First-principles data

ThRb₂Cl₄IBr (Cm, monoclinic), lattice parameters set to Cs₂ThCl₄IBr values by HSE06 => calculated smallest valence-to-conduction band gap at the same k-point 5.466 eV
Y₂O₂Te (I4/mmm, tetragonal), +0.8% uniaxial deformation along [100] by LDA => strain energy E_s 0.615 meV/atom, stress along the uniaxial loading direction (positive for tension) 1.462 GPa
calcium aluminum niobium oxide (Ca₂AlNbO₆) (I4/m, tetragonal), lattice parameters set to Sr₂AlNbO₆ values by Hartree-Fock => calculated bandgap energy 13.32 eV
vanadium niobium tungsten carbide (VNbWC₃) (I4mm, tetragonal), uniaxial ε_[100] = +1.5%, ε_⊥ = 0 by PBEsol => lowest zone-center optical phonon frequency (negative if imaginary) 133.7 cm^-1
Ge2Sn3 (R3m) by r2SCAN => lowest zone-center optical phonon frequency (negative if imaginary) 31.13 cm^-1
Ti₆Zr₃CN₂ (C2/m, monoclinic), +0.8% (001) biaxial strain by r2SCAN+SOC => volume per atom 15.6 Å³/atom
Zn₂CuBS₄ (I-4, tetragonal) by LDA => effective mass of electrons 0.23 m₀
Sr2ZrO3F2 (P4/nmm) by SevenNet-l3i5 (machine-learned potential) => volume per atom 16.2 Å³/atom
tantalum vanadium oxide (Ta₃VO₁₀) (P1, triclinic) by r2SCAN (remark: doubtful) => effective mass of electrons 4.63 m₀
AlGa₄BN₆ (R3, rhombohedral), uniaxial ε_[0001] = +2%, ε_⊥ = 0 by PBEsol => static k value 10.7
Ga3AlP4 (P-4m2), -0.75% biaxial strain in the (001) plane by BEEF-vdW => volume per atom 20.8 Å³/atom
barium cadmium oxide (Ba₂CdO₃) (P-3m1, trigonal) by optB88-vdW => reciprocal of the direction-averaged inverse hole effective mass 0.989 m₀